First-principles data

| Crystal | Symmetry | System | Method | Remark | Result |
|---|---|---|---|---|---|
| polar orthorhombic HfO$_2$ | Pca2$_1$ | Zr interstitial migration, path: the lowest for long-range travel along one line, charge +4 | r2SCAN | depends on the cell's size; a rival form or path lies close; not checked against measurements | energy barrier to migration with the cell volume changed hydrostatically by -1.5% 2.764 eV; energy barrier to migration with the cell volume changed hydrostatically by +1.5% 2.908 eV; activation energy for migration under -2% biaxial strain in the (001) plane 2.722 eV; E$_m$ under [100] uniaxial stress at -1% strain 2.816 eV; E$_m$ under [100] uniaxial stress at +1% strain 2.858 eV |
| theta-Al2O3 | C2/m | Ge migration by the interstitial mechanism, path: the lowest for long-range travel along one line, charge 0 | r2SCAN | not checked against measurements | energy barrier to migration with the cell volume changed hydrostatically by -1.5% 0.372 eV; energy barrier to migration with the cell volume changed hydrostatically by +1.5% 0.425 eV; activation energy for migration under -2% biaxial strain in the (001) plane 0.425 eV; activation energy for migration under +2% biaxial strain in the (001) plane 0.314 eV; E$_m$ under [100] uniaxial stress at -1% strain 0.440 eV; E$_m$ under [100] uniaxial stress at +1% strain 0.355 eV |
| body-centered cubic Mo | - | Mo-vacancy-assisted migration of Mo-site Ag, path: the lowest for long-range travel | PBEsol | this method missed its lab check | energy barrier to migration with the cell volume changed hydrostatically by -1.5% 1.340 eV; energy barrier to migration with the cell volume changed hydrostatically by +1.5% 1.329 eV; activation energy for migration in the most favorable orientation, (110) biaxial strain of -2% 1.231 eV; activation energy for migration in the most favorable orientation, (110) biaxial strain of +2% 1.256 eV; minimum hopping barrier among orientations at ε = -1% under uniaxial stress σ ∥ [100] 1.320 eV; minimum hopping barrier among orientations at ε = +1% under uniaxial stress σ ∥ [100] 1.322 eV |
| zinc-blende GaP | - | Cl interstitial migration, path: the lowest for long-range travel, charge +1 | r2SCAN | a rival form or path lies close; not checked against measurements | energy barrier to migration with the cell volume changed hydrostatically by -1.5% 1.154 eV; energy barrier to migration with the cell volume changed hydrostatically by +1.5% 1.102 eV; activation energy for migration in the most favorable orientation, (001) biaxial strain of -2% 1.106 eV; activation energy for migration in the most favorable orientation, (001) biaxial strain of +2% 1.053 eV; minimum hopping barrier among orientations at ε = -1% under uniaxial stress σ ∥ [110] 1.133 eV; minimum hopping barrier among orientations at ε = +1% under uniaxial stress σ ∥ [110] 1.166 eV |